DFT results

Zr2Zn2Al [Cmmm], (111) surface
functional: r2SCAN
specific surface energy: 1.67 J m⁻²

GdCrO3 [Pnma], (301) surface
functional: r2SCAN
remark: may be polar
specific surface energy: 1.80 J m⁻²

alpha-PbO2(010) surface
functional: r2SCAN+rVV10
specific surface energy: 1.26 J m⁻²

Fe-Ga compound Fe4Ga13 [No. 12], (10-1) face
functional: r2SCAN
remark: perhaps lowered by a distortion
specific surface energy: 1.04 J m⁻²

NbNiP [Pnma], (101) surface, no spin
functional: r2SCAN
specific surface energy: 2.11 J m⁻²

antifluorite Rb2O(111) surface
functional: r2SCAN
specific surface energy: 0.20 J m⁻²

Sc6GeS5(131) surface [No. 12]
functional: r2SCAN
specific surface energy: 0.67 J m⁻²

Ta-Pt compound TaPt2 [No. 71], (001) face
functional: r2SCAN
specific surface energy: 2.44 J m⁻²

iron gallium oxide (FeGaO4) [No. 14], (011) face
functional: r2SCAN
specific surface energy: 1.00 J m⁻²

La-Ni-Cu-Al compound LaNi2Cu2Al [No. 65], (201) face, nonmagnetic calculation
functional: r2SCAN
specific surface energy: 1.40 J m⁻²

scandium zinc germanide (Sc2Zn16Ge) [No. 160], (11-20) face
functional: r2SCAN
specific surface energy: 1.03 J m⁻²

Ag-Bi compound AgBi3 [No. 44], (101) face
functional: r2SCAN+rVV10
remark: perhaps lowered by a distortion
specific surface energy: 0.50 J m⁻²

ZnAl10O16 [R3m], (0001) surface
functional: r2SCAN
specific surface energy: 1.25 J m⁻²

Heusler Rh2CuSn [Fm-3m], (111) surface
functional: r2SCAN
specific surface energy: 1.97 J m⁻²

La2Ni [C2/m], (20-1) surface
functional: r2SCAN
specific surface energy: 0.55 J m⁻²

LiNbO2 [P63/mmc], (0001) surface
functional: r2SCAN
remark: may be polar
specific surface energy: 2.28 J m⁻²

scandium cobalt germanide (Sc3CoGe2) [No. 62], (101) face
functional: r2SCAN
specific surface energy: 1.19 J m⁻²

barium lanthanum manganese oxide (Ba3LaMn2O8) [No. 38], (001) face
functional: r2SCAN
specific surface energy: 0.50 J m⁻²

orthorhombic KSCN(001) surface
functional: r2SCAN+rVV10
specific surface energy: 0.31 J m⁻²

barium strontium manganese oxide (Ba7Sr8MnO16) [No. 12], (111) face
functional: r2SCAN
specific surface energy: 0.46 J m⁻²

BaGeMoO6(100) surface [No. 70]
functional: r2SCAN
specific surface energy: 0.54 J m⁻²

orthorhombic perovskite SrZrO3(001) surface [No. 62]
functional: r2SCAN+rVV10
specific surface energy: 1.50 J m⁻²

iron palladium antimonide (FePdSb6) [No. 201], (100) face, nonmagnetic calculation
functional: r2SCAN
specific surface energy: 0.82 J m⁻²

BaBiO(BO3) [Pnma], (201) surface
functional: r2SCAN
specific surface energy: 0.40 J m⁻²